Crystal, Space group, Case, Theory, Remark, Result
Ni₈Fe₄Y, C2/m, "Fe_Ni⁰ (14-fold site), supercell of 26 atoms", r2SCAN+rVV10, -, density of states within about 0.4 eV of the Fermi level 0.757 states/eV per atom; spin polarisation near the Fermi level -56.40 %; net spin moment of the cell 34.8 μB; largest spin moment on one atom 3.086 μB
Y₈Ge₅Te, I4̄, "Bi_Ge (site 1 of 2), 1 of 10 replaced", r2SCAN+rVV10+SOC, -, density of states within about 0.4 eV of the Fermi level 0.708 states/eV per atom
Sc3Ni7B2, C2/m, "Ag substituting for Ni (site 3 of 3), 1 in 21", rMS-RPBEl, -, density of states within about 0.4 eV of the Fermi level 0.563 states/eV per atom
Sn3Cu2Ag, R-3c, -, PBEsol, -, density of states within about 0.4 eV of the Fermi level 0.349 states/eV per atom; highest zone-centre vibration of the computed cell 221.0 cm⁻¹; energy of mixing from SnCu and SnAg in the P63/mmc structure 23.84 meV/atom
Ni₆PdW, P4/mmm, "V_Ni⁰ (next to 8 Ni and 4 Pd), supercell of 32 atoms", r2SCAN, -, density of states within about 0.4 eV of the Fermi level 0.971 states/eV per atom; spin polarisation near the Fermi level -10.80 %; largest spin moment on one atom 0.976 μB
InNb₄Te₄Se₄, F4̄3m, "V_Nb⁰, supercell of 52 atoms", MS1, "doubtful: the cells may differ in a second way, such as a distortion that only some of them made, so their differences needn't come from the stated change", density of states within about 0.4 eV of the Fermi level 0.489 states/eV per atom
InZr₂ScN, P4/mmm, "V_Zr⁰, supercell of 30 atoms", r2SCAN+rVV10, -, density of states within about 0.4 eV of the Fermi level 0.532 states/eV per atom
In₄AgNi, P4/mmm, "V_Ag⁰, supercell of 24 atoms", HSE06, -, density of states within about 0.4 eV of the Fermi level 0.365 states/eV per atom
ScY₄As₅, I4/m, "Ca_Sc, 1 of 4 replaced", HSE06, -, density of states within about 0.4 eV of the Fermi level 0.107 states/eV per atom
NiRu₂Sc₃, P4/mmm, "Sc_Ru⁰, supercell of 24 atoms", v2-sregTM, doubtful, density of states within about 0.4 eV of the Fermi level 0.501 states/eV per atom
Cu₆Y₂Ca, P6/mmm, "V_Cu⁰, supercell of 27 atoms", PBEsol, -, density of states within about 0.4 eV of the Fermi level 0.578 states/eV per atom
BiAg₆Mg, P6̄m2, "Au_Ag (site 2 of 2), 1 of 18 replaced", PBEsol, -, density of states within about 0.4 eV of the Fermi level 0.328 states/eV per atom
AgZrHf₂N, P2/m, "As_N, 1 of 6 replaced", r2SCAN, -, density of states within about 0.4 eV of the Fermi level 0.507 states/eV per atom
Hf₂Si, I4/mcm, -, mBEEF, -, density of states within about 0.4 eV of the Fermi level 0.434 states/eV per atom
NiCoMo₂, I4/mmm, "V_Ni⁰, supercell of 32 atoms", r2SCAN+rVV10, -, density of states within about 0.4 eV of the Fermi level 0.715 states/eV per atom; spin polarisation near the Fermi level 19.25 %; net spin moment of the cell 8.929 μB; largest spin moment on one atom 1.406 μB
AlAgMo₃Nb₃, R3, "Re_Mo, 8.33% Re substitution", HSEsol, -, density of states within about 0.4 eV of the Fermi level 0.721 states/eV per atom
Bi₂RuSc₆, P6̄2m, -, HSE06, -, density of states within about 0.4 eV of the Fermi level 0.714 states/eV per atom
Pt₃Mo, I4/mmm, "V_Pt⁰ (site 1 of 2), supercell of 36 atoms", PBEsol, -, density of states within about 0.4 eV of the Fermi level 0.796 states/eV per atom
Ba3Mg3In2Ga, P-62m, -, vdW-DF-cx, -, density of states within about 0.4 eV of the Fermi level 0.826 states/eV per atom
Sc₁₉SbGe₁₂, P312, -, r2SCAN+SOC, -, density of states within about 0.4 eV of the Fermi level 0.591 states/eV per atom
Cu₃PdLa₃, Imm2, "Cu_La⁰ (12-fold site), supercell of 35 atoms", PBEsol, -, density of states within about 0.4 eV of the Fermi level 0.810 states/eV per atom
Ni₄CrZr, F4̄3m, "Ta_Zr, 1 of 4 replaced", r2SCAN, not the ground state, density of states within about 0.4 eV of the Fermi level 0.845 states/eV per atom; spin polarisation near the Fermi level -10.14 %; net spin moment of the cell 20.63 μB; largest spin moment on one atom 3.562 μB
In₆N₂P₃Sb, Pm, "Ge_P (site 3 of 3), 1 of 6 replaced", PBEsol, -, density of states within about 0.4 eV of the Fermi level 0.155 states/eV per atom
BiAuMgTe₃, P2₁/m, "Na_Mg, 1 of 4 replaced", PBEsol, -, density of states within about 0.4 eV of the Fermi level 0.113 states/eV per atom
Sn₃Pt₂, P6₃/mmc, "W_Sn (10-fold site), 16.7% W substitution", r2SCAN+rVV10, -, density of states within about 0.4 eV of the Fermi level 0.459 states/eV per atom
Ni₅PtSe₈, I4̄m2, "Seᵢ⁰, supercell of 28 atoms", LDA, -, density of states within about 0.4 eV of the Fermi level 0.653 states/eV per atom
MoVS3Te, P-6m2, -, PBEsol, -, density of states within about 0.4 eV of the Fermi level 0.533 states/eV per atom; largest spin moment on one atom 0.000 μB
PdTa₂S₆, C2/m, "Ir_Ta, 1 of 6 replaced", r2SCAN+D3(BJ)+SOC, "doubtful: the average over energy may be far from the value at the Fermi level itself, and can even change the other way", density of states within about 0.4 eV of the Fermi level 0.113 states/eV per atom
AuIrV₆, Pm3̄, -, LDA, -, density of states within about 0.4 eV of the Fermi level 1.094 states/eV per atom
FeMoV₆, P4/mmm, "Va_V⁰ (site 1 of 3), supercell of 32 atoms", HSE06, -, density of states within about 0.4 eV of the Fermi level 0.714 states/eV per atom
Pt₄SSe₆Te, P1, "Sb_S, 1 of 4 replaced", HSE06, -, density of states within about 0.4 eV of the Fermi level 0.113 states/eV per atom
Pd₂CoRhAs₂, P4̄m2, "Fe_Pd, 1 of 8 replaced", PBEsol, -, density of states within about 0.4 eV of the Fermi level 0.408 states/eV per atom; spin polarisation near the Fermi level -34.20 %; net spin moment of the cell 2.317 μB; largest spin moment on one atom 2.462 μB